- MgY2Ni4Ge3 in P-4m2: r²SCAN cell volume per atom 16.1 Å3/atom
- ZnFe2RuC in P4/mmm, tetragonal, ε_[001] = +3.6%, uniaxial: mBEEF cell volume per atom 11.7 Å3/atom
- AlNb2TiC2 in P6_3/mmc, hexagonal: GGA-PBEsol density of states within about 0.4 eV of the Fermi energy 0.302 states/eV per atom, Hill-averaged shear modulus GH 134.4 GPa, Young's modulus (Voigt–Reuss–Hill average) 330.0 GPa, elastic stiffness c11 370.1 GPa, elastic stiffness c12 110.1 GPa, elastic stiffness c13 130.1 GPa
- CrHf2Si2 in C2/m, monoclinic, FM spin arrangement: MS1 magnetization M 0.33 μ_B/atom
- Rb2NaLaF6 in I4/m: HSE electron band mass 0.52 mₑ
- Mg3Ir4Si in I4/mmm, tetragonal: r²SCAN ΔEf -0.53 eV per atom
- WScLaO6 in P312, trigonal: DD-RSH-CAM calculated direct band gap 5.900 eV
- Sc6TeSe in Amm2, orthorhombic, (001) biaxial strain, ε = +2%: r²SCAN length of lattice vector a 8.926 angstrom, length of lattice vector b 3.759 angstrom, cell parameter along the c axis 11.02 angstrom, D_calc 4.278 g/cm^3, nearest-neighbor distance averaged over all atoms 2.874 angstrom, shortest Sc–neighbor distance in the first coordination shell 2.803 angstrom
- ZnIr3V2 in P4/mmm, tetragonal, at a pressure of 4.5 GPa: r²SCAN cell volume per atom 13.5 Å3/atom
- Sn2TaSe4Te2 in P3m1, trigonal: SCAN+rVV10 ΔEf -0.14 eV per atom
- AgNCO in Pm, Pm order with 100% unlike pairs: r²SCAN (remark: doubtful: it includes the strain energy of another functional's geometry) ΔE relative to the P21/m configuration 56.06 meV per atom
- Co3MoW2 in Pmm2, orthorhombic, (010) biaxial strain, ε = +2.4%: PET-OMat-S (machine-learned potential) cell volume per atom 13.4 Å3/atom
- AuYSrS3 in P2_1/m, monoclinic: GGA-PBEsol shortest Au–X distance (X any atom) 2.496 angstrom
- BaSbAs2 in C2/m, monoclinic, at a pressure of 4 GPa: r²SCAN length of lattice vector a 10.10 angstrom, length of lattice vector b 7.800 angstrom, cell parameter along the c axis 6.090 angstrom, D_calc 6.132 g/cm^3, nearest-neighbor distance averaged over all atoms 2.687 angstrom, shortest As–neighbor distance in the first coordination shell 2.439 angstrom
- anhydrous magnesium chloride, 2D sheet, in-plane εxx = εyy = +0.5%: GW (G₀W₀@r2SCAN) (remark: doubtful) calculated VBM–CBM gap 10.04 eV
- NiCo2Fe5 in P4_2/mmc, tetragonal: SOGGA11 magnetization M 2.10 μ_B/atom